Simulation summary

triclinic Zr2Mo3WO16 (zirconium molybdenum tungsten oxide) (No. 1) by GGA-PBEsol → calculated Eg 2.99 eV
monoclinic Ca5MgTe5S (No. 8), (100)-plane biaxial strain: +1.5%, cell clamped out of plane by GGA-PBEsol (remark: doubtful) → electron effective mass 0.38 m_0
Ta5V3N6 (C2/m) by PET-OMat-S (machine-learned potential) → min. optical phonon freq. at Γ (imag. as negative) 82.04 1/cm
Cs2NaZnF6 (Fm-3m) by WC (remark: doubtful: the average over energy may be far from the value at the Fermi level itself, and can even change the other way) → D(E) averaged from about 0.2 eV below to about 0.2 eV above EF 1.456 states/eV per atom
rhombohedral Pd3Ni3Ag2AuSn6 (No. 146), biaxial ε∥ = -2%, (10-10) plane by HSEsol → mean atomic volume 17.1 Å³ per atom
In4Cd3 (R-3m), at 3 GPa by DFT-LDA → mean atomic volume 22.0 Å³ per atom
C9H5N (P-1) by r2SCAN+D3(BJ) (remark: doubtful) → hole effective mass (harmonic mean over directions) 3.209 m_0
AgGaS2 (R-3m), +2.25% shear strain between [11-20] and [1-100] by evGW0@r2SCAN → calculated direct band gap 2.506 eV; vs experiment: unstrained AgGaS2 (chalcopyrite, I-42d): band gap 2.64 eV
monoclinic ordered Mg0.5Cd0.5Te (No. 8), ordering with Cm symmetry, 54% of pairs unlike by GGA-PBEsol → relative energy E_rel (reference: Pmc21 ordering) -0.531 meV per atom
hexagonal Pd3C (palladium carbide) (No. 182) by rSCAN → mean atomic volume 13.1 Å³ per atom
trigonal BaIrRhO6 (barium iridium rhodium oxide) (No. 162) by GGA-PBEsol → average distance from each atom to its closest neighbor 2.020 Å, a 5.281 Å, c-axis length 10.94 Å, mean distance between the barium site and the 6 closest atoms 2.663 Å
K3GaP2 (C2/c) by GGA-PBEsol (remark: doubtful) → hole effective mass (harmonic mean over directions) 2.090 m_0
monoclinic Ti4PtS10 (titanium platinum sulfide) (No. 12), biaxial ε∥ = +1%, (001) plane by r2SCAN+rVV10 → a 29.55 Å, cell length b 3.484 Å, c-axis length 5.693 Å, volumetric mass density 4.007 g/cc, average distance from each atom to its closest neighbor 2.412 Å, shortest Ti nearest-neighbour distance 2.412 Å
monoclinic TaNb3Ni2Si4 (tantalum niobium nickel silicide) (No. 8) by r2SCAN+rVV10 (remark: doubtful: it includes the strain energy of another functional's geometry) → ΔHf -0.76 eV atom⁻¹
Y2CuZn4Ga3 (P-4m2), +2% biaxial strain in the (100) plane by r²SCAN → c-axis length 10.71 Å, volumetric mass density 6.570 g/cc, average distance from each atom to its closest neighbor 2.602 Å, shortest Y nearest-neighbour distance 3.133 Å, maximum first-shell Y–neighbour separation r_max 3.438 Å, out-of-plane strain ε⊥ for the (100) orientation -1.515 %
ordered GaTe0.5Se0.5, freestanding sheet by HSEsol → calculated direct band gap 2.060 eV
orthorhombic Ge2SnSiO8 (No. 47), uniaxial ε_[001] = +2%, ε⊥ = 0 by evGW0@PBEsol → calculated Eg 3.83 eV
CsGeSb (P63mc) by HSE → calculated Eg 0.42 eV
hexagonal Y-Ni-Hg compound Y3Ni2Hg3 (No. 189) by r²SCAN → volumetric mass density 9.569 g/cc, average distance from each atom to its closest neighbor 2.851 Å, a 7.352 Å, c-axis length 3.655 Å, mean distance between the mercury site and the 10 closest atoms 3.097 Å
monoclinic PtPd3P (platinum palladium phosphide) (No. 12) by optB86b-vdW → D(E) averaged from about 0.2 eV below to about 0.2 eV above EF 0.445 states/eV per atom
tetragonal Cr-Ni-Bi compound CrNi6Bi (No. 123) by MACE-MPA-0 (machine-learned potential) → second-order elastic constant C44 60.08 GPa, Voigt-Reuss-Hill Poisson ratio ν_VRH 0.322, polycrystalline P-wave velocity 5.032 km s⁻¹, S-wave velocity of the polycrystalline material 2.579 km s⁻¹, elastic Debye temperature θD 369.8 K
orthorhombic trifluorophosphine (No. 40), (100)-plane biaxial strain: +1.5%, cell clamped out of plane by LC-ωPBE → calculated direct band gap 13.43 eV
CeNI, freestanding sheet by HSE → ionization potential (IP) 6.58 eV
monoclinic MnTaSe3 (manganese tantalum selenide) (No. 11) by rVV10 → volumetric mass density 7.376 g/cc, average distance from each atom to its closest neighbor 2.540 Å, a 7.013 Å, cell length b 3.457 Å, c-axis length 9.364 Å, cell angle beta (conventional cell) 110.3 deg
orthorhombic WRuIr2O8 (tungsten ruthenium iridium oxide) (No. 35) by PET-MAD-S 1.6 (machine-learned potential) (remark: without LO-TO splitting) → top zone-centre optical mode 747 1/cm
triclinic Mg2Cd4Se5S (No. 1) by vdW-DF (remark: doubtful: it includes the strain energy of another functional's geometry) → ΔHf -0.92 eV atom⁻¹
monoclinic Ta-Ru compound Ta2Ru (No. 12), uniaxial strain ε = -2.4% along [100] by HSE → mean atomic volume 16.4 Å³ per atom
BaAu2 (P6/mmm) by GGA-PBEsol → B0 54 GPa
cubic SrPb3Po4 (No. 221) by r²SCAN → electron effective mass 0.10 m_0
trigonal ordered In0.5Sc0.5N (No. 164) by r²SCAN → mean atomic volume 14.1 Å³ per atom
triclinic C16H8N2 (No. 2), external pressure of 3 GPa by r2SCAN+D4 → calculated direct band gap 1.344 eV
tetragonal Eu-Ni-Ga compound EuNiGa6 (No. 123) by r²SCAN → min. optical phonon freq. at Γ (imag. as negative) 63.60 1/cm